Simulation summary

- flake-C10 adsorbed on Mo(110), flake-C10: two fused rings of six bare carbon atoms: r2SCAN+rVV10//rev-vdW-DF2 (remark: the same calculation in rev-vdW-DF2 missed its lab check) E_form using CH₄ gas and H₂ gas as references 14.13 eV